| Formula | Case | Theory | Remark | Bader charge of the Er atom (defect charge +3) [e] | Bader charge of the Er atom (defect charge +2) [e] |
|---|---|---|---|---|---|
| ferroelectric LiNbO₃ | substitutional erbium on the niobium site (Er_Nb) | r2SCAN meta-GGA | this charge state isn't settled | 2.22 | 2.21 |